First-principles data

Ba₃Pd₃Sn (space group #63) by r²SCAN -> volume 29.1 Å³ per atom
Ca₂CoAgN (space group #123) by r²SCAN -> electrons per atom (filled shells, Co 3d) 7.7, band centre from the Fermi level (filled shells, Co 3d) -2.36 eV, electrons per atom (filled shells, Ag 4d) 9.9, band centre from the Fermi level (filled shells, Ag 4d) -5.27 eV, electrons per atom (filled shells, N 2p) 4.5, band centre from the Fermi level (filled shells, N 2p) -4.46 eV
MgNiSi₂O₆ (space group #15) by r2SCAN+U -> elastic constant (C44) 98.6 GPa, elastic constant (C55) 75.2 GPa, elastic constant (C66) 75.5 GPa, elastic constant (C15) 43.1 GPa, elastic constant (C25) 29.6 GPa, elastic constant (C35) 30.8 GPa
SrAg2Au4 (space group I4/mmm) by r²SCAN -> permittivity at 633 nm (ε1) -15, permittivity at 633 nm (ε2) 17
Rb₂UPo₃ (space group #12) by r2SCAN+rVV10 -> largest spin moment within a sphere 2.38 μB
Rb₄NaMg₃F₁₂ (space group #229) by r²SCAN -> volume 14.2 Å³ per atom
MgRuRhSb (space group F-43m) by r²SCAN -> electrons per atom (filled shells, Sb 5p) 3.4, band centre from the Fermi level (filled shells, Sb 5p) -5.52 eV
C₈H₁₉N₂O₂PS₂ (space group #2) by r2SCAN+SOC -> valence spin splitting 0.00 meV, valence spin splitting coefficient α 0.00 eV Å, conduction spin splitting 0.00 meV, conduction spin splitting coefficient α 0.00 eV Å
ZnMnF₄ (space group #30) by r2SCAN+U -> bulk modulus 94 GPa
Co₄PdAl₅ (space group #123) by r²SCAN -> states at the Fermi level per eV per atom of its element (Co 3d) 0.39, states at the Fermi level per eV per atom of its element (Pd 4d) 0.25, states at the Fermi level per eV per atom of its element (Al 3p) 0.15
NiRh₆Ga₅ (space group #71) by r²SCAN -> net magnetic moment 0.00 μB per atom
MnRh₅Al₄ (space group #123) by r²SCAN -> nearest neighbours (Rh–Al) 2.53 Å, nearest neighbours (Mn–Rh) 2.65 Å
FeOF (space group #14) by HSE06 -> calculated least direct gap 3.94 eV
MnSbSe₃ (space group #62) by HSE06 -> calculated gap of one spin 1.92 eV
La₂Rh₅ZnB₂ (space group #127) by r²SCAN -> volume 15.2 Å³ per atom
MgZrCuAg (space group F-43m) by r²SCAN -> states at the Fermi level per eV per atom of its element (Zr 4d) 0.97, states at the Fermi level per eV per atom of its element (Cu 3d) 0.10, states at the Fermi level per eV per atom of its element (Ag 4d) 0.055